vacuum-separated HfO₂ (001) slab containing 6 cation layers and constructed from the monoclinic structure (space group P21/c), after adsorption of 1 H₂O per 26 Å² on each of the two surfaces
functional: r2SCAN+rVV10
remark: not checked against measurements
mean cation Bader charge in cation layer 1 (counted from the surface, mean of both faces): 2.63 e
mean cation Bader charge in cation layer 2 (counted from the surface, mean of both faces): 2.65 e
mean cation Bader charge in cation layer 3 (counted from the surface, mean of both faces): 2.65 e

slab model of the tetragonal ZrO₂ (112) surface (P42/nmc, free-standing, 8 cation layers), indexing cell: 3.6 × 3.6 × 5.2 Å, surface substitution: O → 2 Cl, count on each face: 1 per 37 Å² cell
functional: r2SCAN+rVV10
remark: not checked against measurements; it may have no barrier to the lower form; only metastable
mean cation Bader charge in cation layer 1 (counted from the surface, mean of both faces): 2.61 e
mean cation Bader charge in cation layer 2 (counted from the surface, mean of both faces): 2.67 e
mean cation Bader charge in cation layer 3 (counted from the surface, mean of both faces): 2.69 e
mean cation Bader charge in cation layer 4 (counted from the surface, mean of both faces): 2.69 e